- Mg$_2$SSe (P-4m2, tetragonal): QSGW calculated smallest direct gap 5.144 eV
- WBi$_2$O$_6$ (Aea2, orthorhombic), -1.5% uniaxial strain along [010]: r2SCAN mean transverse strain 0.342 %
- Ti$_2$HfScO$_4$ (P2/m, monoclinic): r2SCAN volume 11 Å³/atom
- CuSrBaAs$_2$ (Cmc2$_1$, orthorhombic), +1.5% shear strain between [001] and [010]: r2SCAN (remark: doubtful: it relaxed to a cell whose proportions differ from the given one's by over 8%) lowest optical phonon at the zone centre (negative if imaginary) 43.12 cm⁻¹
- Pt$_{10}$SiGe (P-1, triclinic): PBEsol lowest optical phonon at the zone centre (negative if imaginary) 21.09 cm⁻¹
- Al$_2$Cu (Cmcm, orthorhombic), on the lattice of RhAl2: r2SCAN density of states within about 0.2 eV of the Fermi level 0.359 states/eV per atom, Drude plasma energy (mean over directions) 9.792 eV, resistivity times mean free path, ρλ (mean over directions) 6.426 10⁻¹⁶ Ω m²
- Cu$_3$Te$_2$ (P-3m1, trigonal): r2SCAN density of states within about 0.2 eV of the Fermi level 0.344 states/eV per atom, Drude plasma energy (mean over directions) 4.544 eV, Drude plasma energy (in the basal plane) 4.843 eV, Drude plasma energy (along c) 3.879 eV, resistivity times mean free path, ρλ (mean over directions) 17.41 10⁻¹⁶ Ω m², resistivity times mean free path, ρλ (in the basal plane) 15.49 10⁻¹⁶ Ω m²
- orthorhombic BaCaMo4O8 (Amm2): LDA density of states within about 0.4 eV of the Fermi level 0.325 states/eV per atom